Computed values

When Ba6Bi3O2 [I4/mmm] is calculated with DFT-r2SCAN, the atomic volume is 37.0 Å³ per atom. When C<sub>7</sub>H<sub>5</sub>Br<sub>2</sub>NO<sub>2</sub> [P-1] is calculated with r²SCAN+D3(BJ), the theoretical E<sub>g</sub> is 2.90 eV. We ran DFT-r2SCAN on NiPt [Pmma] (at 3 GPa) and found that its a-axis length is 4.293 Å, its b-axis lattice constant is 2.726 Å, its c is 4.445 Å, its ρ is 16.20 g/cm³, its average nearest-neighbor distance ⟨d<sub>NN</sub>⟩ is 2.582 Å and its distance from platinum to the closest atom in its first coordination shell is 2.582 Å. We ran PET-OMat-S (machine-learned potential) on Re3Si2Te6 [P-31c] and found that its bulk modulus is 80 GPa. When Ir<sub>2</sub>CoAl<sub>3</sub> [P4/mmm] is calculated with DFT-PBEsol, the polycrystalline shear wave velocity is 3.381 km s⁻¹ and the θ<sub>D</sub> from elastic constants is 479.6 K. When Mo<sub>2</sub>FeB<sub>2</sub> [P4/mbm] (+1.6% biaxial strain in the (110) plane) is calculated with WC, the theoretical E<sub>g</sub> is 0.00 eV. We ran WC on CaScAu<sub>2</sub>Ge<sub>2</sub> [P-3m1] and found that its density of electronic states g(E) within roughly 0.2 eV on either side of the Fermi level is 0.464 states/eV per atom. We ran MGGAC on AlNiO<sub>3</sub> [R3c] (on the lattice of TiNiO3) and found that its net magnetic moment μ is 0.20 μ_B/atom.